DFT results

| formula | symmetry | functional | result |
|---|---|---|---|
| intermetallic YGaSn | #109 | r2SCAN | 5s orbital population per Sn atom (occupied states) 1.2; band center ε_5s − E_F of occupied Sn states -8.54 eV; 5p orbital population per Sn atom (occupied states) 2.8; band center ε_5p − E_F of occupied Sn states -3.53 eV |
| SrSn3Sb4 (strontium tin antimonide) | #62 | r²SCAN+rVV10 | L* value 78; CIELAB a* -1; CIELAB b* (+ yellow, − blue) -3; chroma (C*_ab) 3 |
| Na2Sb5O3(SCN)2F9 | #2 | r²SCAN+rVV10 | mean atoms-in-molecules (AIM) basin volume for Na 8.5 Å³; mean atoms-in-molecules (AIM) basin volume for Sb 19.0 Å³; mean atoms-in-molecules (AIM) basin volume for C 10.7 Å³; mean atoms-in-molecules (AIM) basin volume for O 13.2 Å³; mean atoms-in-molecules (AIM) basin volume for N 17.9 Å³; mean atoms-in-molecules (AIM) basin volume for S 27.5 Å³ |
| TiVIr2 | Cmcm | r2SCAN | second-order elastic constant C44 166 GPa; second-order elastic constant C55 108 GPa; second-order elastic constant C66 125 GPa |
| tetragonal Heusler Rh2CoSb | - | r2SCAN | D(E_F) with spin-orbit interaction 0.30 per eV per atom |
| intermetallic U2FeAl20 | #121 | r2SCAN | highest spin moment in any atom-centred sphere 2.09 Bohr magnetons; mean spin splitting ⟨ΔE_s⟩ of the filled bands (topmost 1 eV) 0.038 eV; mean spin splitting ⟨ΔE_s⟩ of the empty bands (lowest 1 eV) 0.037 eV; maximum current spin polarization 7 %; energy of the lowest competing magnetic order relative to the lowest altermagnetic order 5.8 meV per magnetic atom |
| Zr5C3N2 | R-3m | r2SCAN | density of states at the Fermi level 0.21 per eV per atom |
| BaTe2 | C2/m | r²SCAN+rVV10 | second-order elastic constant C11 51.3 GPa; second-order elastic constant C12 12.4 GPa; second-order elastic constant C13 13.5 GPa; second-order elastic constant C22 71.7 GPa; second-order elastic constant C23 -0.4 GPa; second-order elastic constant C33 59.8 GPa |
| Rb2FeP2O6 | #12 | r²SCAN+U | electron effective mass m_e* along the a direction 7.3 m₀; electron effective mass along [010] 14 m₀ |
| intermetallic Mg2Zn2Ga3 | #12 | r2SCAN | 3d-projected local density of states at the Fermi level per eV per zinc atom 0.009; 4s-projected local density of states at the Fermi level per eV per gallium atom 0.088; 4p-projected local density of states at the Fermi level per eV per gallium atom 0.37 |
| intermetallic Ni2Zn3Sn2 | #194 | r2SCAN | L* value 80; CIELAB a* -2; CIELAB b* (+ yellow, − blue) 6; chroma (C*_ab) 6 |
| BaAlF6 (barium aluminum fluoride) | #166 | r2SCAN | mean F spin moment together with the spin it induces in its surroundings 0.17 Bohr magnetons |
| Rb2Li2PaTe4 (rubidium lithium protactinium telluride) | #12 | HSE06 | theoretical min. direct gap 2.17 eV |
| MnIF2 | #12 | r²SCAN+U+rVV10 | magnetic moment per atom 1.25 μB/atom |
| PbSbS2Cl | #11 | r²SCAN+rVV10 | conduction-band effective mass 0.34 m₀ |
| Ni6RhGe (nickel rhodium germanide) | #12 | r2SCAN | mean atoms-in-molecules (AIM) basin volume for Ni 10.5 Å³; mean atoms-in-molecules (AIM) basin volume for Rh 14.3 Å³; mean atoms-in-molecules (AIM) basin volume for Ge 12.6 Å³ |
| SrMgAlSn2 | I-4m2 | r2SCAN | resistivity × MFP, worst axis 36.6 ×10⁻¹⁶ Ω m² |
| ordered Mg0.5Zn0.5Zr3 | #200 | r2SCAN | 4d-projected local density of states at the Fermi level per eV per zirconium atom 1.27; 3d-projected local density of states at the Fermi level per eV per zinc atom 0.014 |
| intermetallic ScNbZn4 | #216 | r2SCAN | unscreened free-carrier plasma energy ħω_p 3.38 eV; lowest plasmon energy 14.42 eV; fraction of incident sunlight absorbed by an opaque specimen 46 %; light transmittance τ_v of a 10 nm layer 23 %; mean imaginary dielectric constant ε₂ due to interband transitions at wavelengths of 800 to 2500 nm 33 |
| KCeCuTe3 (potassium cerium copper telluride) | #63 | r²SCAN+rVV10 shifted to the HSE06 gap | refractive index for 589 nm light polarised parallel to the a-axis 3.77; b-axis refractive index at 589 nm 3.01; index of refraction along c at a wavelength of 589 nm 3.49 |
| strontium molybdate | #14 | r2SCAN | ⟨q_Bader⟩(Sr) 1.70 e; ⟨q_Bader⟩(Mo) 2.69 e; ⟨q_Bader⟩(O) -1.10 e |
| K3TcO5 (potassium technetium oxide) | #152 | r²SCAN + SOC | r²SCAN bandgap including SOC 2.35 eV |
| BaIn4Te7 | Pmn21 | r²SCAN+rVV10 | electron effective mass m_e* along the a direction 0.15 m₀; c-axis electron effective mass 1.2 m₀; electron effective mass along [010] 1.8 m₀ |
| Rb3CaPb2Cl9 (rubidium calcium lead chloride) | #164 | r²SCAN+rVV10 | conduction-band effective mass 0.86 m₀ |